Relaxed structures from a DFT study of Li on Zn's site next to Li on Zn's site in ZnO (P63mc)

They can include metastable forms, forms that only their symmetry keeps from distorting, and reference structures, such as a clean host or a free molecule. Many lattices were held, and may come from another functional. Learned potentials proposed many of the starting structures, and made any amorphous part.

A supercell with the defect (2 Li, 70 O and 68 Zn atoms, charge -1, net moment 1 μB), relaxed in HSE06:
140
Lattice="0 11.2078 -5.2115 8.0885 -8.4059 -5.2115 -8.0885 -8.4059 -5.2115" pbc="T T T"
O 0.003 -9.349 -13.652
O -0.004 -3.728 -13.652
Zn 0.029 -7.463 -13.051
Zn 1.623 -4.694 -13.054
Zn -1.612 -4.675 -13.039
Zn -3.231 -1.87 -13.034
Zn -0.008 -1.864 -13.026
Zn 3.235 -1.868 -13.032
O -1.619 -10.277 -11.063
O -3.238 -7.468 -11.068
O -0.006 -7.479 -11.055
O 3.235 -7.479 -11.06
O -1.618 -4.677 -11.055
O 1.614 -4.666 -11.052
O -3.232 -1.886 -11.051
O -4.651 0.828 -11.123
O 4.853 0.943 -11.05
O -0.007 -13.07 -11.049
O 1.616 -10.281 -11.041
O -0.012 -1.865 -11.045
O 3.234 -1.857 -11.046
O -1.65 0.937 -11.046
O 1.605 0.944 -11.049
Zn 1.619 -6.543 -10.45
Zn 0.022 -14.952 -10.429
Zn 1.621 -12.156 -10.418
Zn -1.619 -12.139 -10.422
Zn -0.005 -9.343 -10.424
Zn -1.618 -6.547 -10.425
Zn -3.23 -3.754 -10.415
Zn -0.002 -3.735 -10.432
Zn 3.235 -3.735 -10.441
Zn -4.845 -1.003 -10.39
Zn -1.629 -0.893 -10.424
Zn 1.608 -0.927 -10.433
Zn 4.86 -0.929 -10.434
Zn -0.052 1.861 -10.435
Zn 3.229 1.871 -10.435
Zn 6.503 1.859 -10.439
Li -6.686 2.021 -10.315
Li -3.148 1.966 -10.346
O -3.236 -9.334 -8.475
O -1.624 -6.542 -8.45
O 1.614 -6.541 -8.457
O 4.856 -6.542 -8.46
O 3.235 -3.739 -8.451
O 4.853 -0.936 -8.451
O 3.235 1.869 -8.453
O 6.473 1.866 -8.452
O -1.625 -12.134 -8.446
O 1.612 -12.136 -8.436
O -0.011 -9.34 -8.446
O 3.234 -9.341 -8.444
O -4.852 -6.549 -8.447
O -6.465 -3.742 -8.439
O -3.239 -3.742 -8.438
O -0.004 -3.741 -8.448
O 6.476 -3.742 -8.45
O -4.854 -0.942 -8.436
O -1.62 -0.943 -8.44
O 1.617 -0.936 -8.45
O -6.474 1.868 -8.445
O -3.23 1.877 -8.425
O 0.001 1.867 -8.449
O -4.854 4.682 -8.429
O -1.608 4.684 -8.436
O 1.622 4.672 -8.445
O 4.852 4.668 -8.448
Zn -4.851 -10.257 -7.887
Zn -4.848 0.975 -7.872
Zn -1.636 -10.262 -7.775
Zn 1.608 -10.267 -7.817
Zn 4.86 -10.267 -7.82
Zn -3.237 -7.484 -7.763
Zn -0.006 -7.471 -7.82
Zn 3.235 -7.468 -7.833
Zn -4.852 -4.691 -7.799
Zn -1.62 -4.68 -7.811
Zn 1.615 -4.676 -7.83
Zn 4.856 -4.676 -7.833
Zn -6.473 -1.871 -7.807
Zn -3.233 -1.87 -7.807
Zn -0.004 -1.871 -7.826
Zn 3.235 -1.87 -7.83
Zn 6.475 -1.871 -7.83
Zn -1.647 0.947 -7.843
Zn 1.613 0.936 -7.831
Zn 4.858 0.937 -7.834
Zn -3.235 3.717 -7.844
Zn -0.003 3.732 -7.826
Zn 3.236 3.732 -7.818
Zn -1.609 6.545 -7.814
Zn 1.618 6.539 -7.818
O 1.622 0.934 -5.851
O -6.477 -7.468 -5.83
O -3.229 -7.458 -5.829
O 0.002 -7.468 -5.841
O 3.235 -7.467 -5.848
O 6.47 -7.469 -5.843
O -4.854 -4.678 -5.825
O -1.608 -4.665 -5.834
O 1.618 -4.672 -5.846
O 4.854 -4.672 -5.849
O -3.234 -1.876 -5.829
O 0.005 -1.87 -5.846
O 3.236 -1.87 -5.848
O -1.609 0.926 -5.841
O -3.232 3.745 -5.838
O 0.005 3.732 -5.841
O 3.236 3.732 -5.838
O -1.605 6.545 -5.832
O 1.623 6.532 -5.836
O 0.023 9.349 -5.83
Zn -4.851 -6.597 -5.211
Zn -1.643 -6.553 -5.213
Zn 1.612 -6.542 -5.216
Zn 4.857 -6.542 -5.218
Zn -3.238 -3.752 -5.208
Zn 0.002 -3.734 -5.207
Zn 3.237 -3.742 -5.228
Zn -4.853 -0.93 -5.219
Zn -1.613 -0.936 -5.213
Zn 1.615 -0.93 -5.225
Zn 4.859 -0.927 -5.233
Zn -3.236 1.865 -5.245
Zn 0.002 1.861 -5.216
Zn 3.237 1.86 -5.203
Zn -1.615 4.673 -5.223
Zn 1.615 4.66 -5.205
Zn 0.014 7.515 -5.212
O -3.231 -3.731 -3.225
O 0.011 -3.725 -3.23
O 3.238 -3.737 -3.244
O -1.607 -0.935 -3.234
O 1.627 -0.934 -3.248
O 0.008 1.863 -3.238
Zn 0.015 -1.857 -2.561
Zn -1.613 0.935 -2.612
Zn 1.623 0.927 -2.557
Zn 0.003 3.727 -2.604
